At the ωB97M-V//r2SCAN+rVV10 level, an inhibitor layer of trimethoxy(phenyl)silane (bound by SiPh(OMe)3 + H* → SiC8H11O2* + CH4O) on SiOCH, modeled as methylated amorphous SiO2 with 2.8 Si-CH3 and 1.4 OH per nm² (cell footprint 1.45 nm²) (remark: r2SCAN+rVV10 missed its lab check on layers' densities and losses; another form might fill its gaps; one patch of a glass that a learned potential made; the slab may have a lower form; this layer may not form) shows a saturation coverage (until sites run out or further molecules gain over 0.5 eV less than the first) of 0.7 molecules per nm². At the optB88-vdW//r2SCAN+rVV10 level, an inhibitor layer of benzenethiol (bound by PhSH → C6H5S* + ½ H2) on bare copper(111) (cell footprint 1.48 nm²) (remark: r2SCAN+rVV10 missed its lab check on layers' densities and losses; the full layer is bonded otherwise than a lone molecule) shows a saturation coverage (until sites run out or further molecules gain over 1.2 eV less than the first) of 5.4 molecules per nm². At the RPBE//r2SCAN+rVV10 level, an inhibitor layer of phenylphosphonic acid (bound by PhPO3H2 → PC6H6O3* + ½ H2) on bare ruthenium(0001) (cell footprint 1.57 nm²) (remark: r2SCAN+rVV10 missed its lab check on layers' densities and losses) shows a saturation coverage (until sites run out or further molecules gain over 2.0 eV less than the first) of 1.9 molecules per nm². According to r2SCAN+rVV10, an inhibitor layer of 2,2,6,6-tetramethyl-3,5-heptanedione (enol) (bound by Hthd → C11H19O2* + ½ H2) on bare tungsten(110) (cell footprint 1.48 nm²) (remark: this method missed its lab check on layers' densities and losses; this form may be reached only by further steps) has a saturation coverage (until sites run out or further molecules gain over 2.0 eV less than the first) of 1.3 molecules per nm². According to r2SCAN+rVV10, an inhibitor layer of tris(dimethylamino)(methyl)silane (bound by SiMe(NMe2)3 + H* → SiC5H15N2* + C2H7N) on amorphous Al2O3 with 7.2 OH per nm² (1.11 nm² cell) (remark: this method missed its lab check on layers' densities and losses; one patch of a glass that a learned potential made; the full layer is bonded otherwise than a lone molecule; the slab has a lower form) has a saturation coverage (until sites run out or further molecules gain over 0.7 eV less than the first) of 1.8 molecules per nm². According to rev-vdW-DF2//r2SCAN+rVV10, an inhibitor layer of ethanol (bound by EtOH → C2H5O* + H*, opening a bond of the surface) on amorphous Si3N4 with 4.3 NH2 and 4.3 NH per nm² (1.16 nm² cell) (remark: r2SCAN+rVV10 missed its lab check on layers' densities and losses; one more molecule would fit; one patch of a glass that a learned potential made; sensitive to the site; the slab has a lower form; this layer may not form) has a saturation coverage (until sites run out or further molecules gain over 1.0 eV less than the first) of 2.6 molecules per nm². According to RPBE//r2SCAN+rVV10, an inhibitor layer of isopropanol (bound by iPrOH → C3H7O* + ½ H2) on pristine (100) surface of TiN (cell footprint 1.78 nm²) (remark: r2SCAN+rVV10 missed its lab check on layers' densities and losses; its electronic state is in doubt) has a saturation coverage (until sites run out or further molecules gain over 1.0 eV less than the first) of 3.9 molecules per nm². At the RPBE//r2SCAN+rVV10 level, an inhibitor layer of chlorotrimethylsilane (bound by SiMe3Cl → SiC3H9* + Cl*) on bare molybdenum(110) (cell footprint 1.54 nm²) (remark: r2SCAN+rVV10 missed its lab check on layers' densities and losses; its electronic state is in doubt) shows a saturation coverage (until sites run out or further molecules gain over 0.7 eV less than the first) of 2.0 molecules per nm². At the rev-vdW-DF2//r2SCAN+rVV10 level, an inhibitor layer of butanethiol (bound by BuSH → C4H9S* + H*) on adsorbate-free amorphous HfO2 (cell footprint 1.19 nm²) (remark: r2SCAN+rVV10 missed its lab check on layers' densities and losses; one more molecule would fit; one patch of a glass that a learned potential made) shows a saturation coverage (until sites run out or further molecules gain over 0.5 eV less than the first) of 1.7 molecules per nm². At the optB88-vdW//r2SCAN+rVV10 level, an inhibitor layer of aniline (bound by aniline + OH* → C6H6N* + H2O) on a-TiO2 slab with 4.1 surface OH per nm² (cell footprint 1.46 nm²) (remark: r2SCAN+rVV10 missed its lab check on layers' densities and losses; one patch of a glass that a learned potential made; the full layer is unfavourable at 200 °C and 100 Pa) shows a saturation coverage (until sites run out or further molecules gain over 0.5 eV less than the first) of 2.0 molecules per nm². At the RPBE//r2SCAN+rVV10 level, an inhibitor layer of aniline (bound by aniline → C6H6N* + ½ H2) on bare cobalt(0001) (cell footprint 1.47 nm²) (remark: r2SCAN+rVV10 missed its lab check on layers' densities and losses) shows a saturation coverage (until sites run out or further molecules gain over 1.2 eV less than the first) of 2.7 molecules per nm².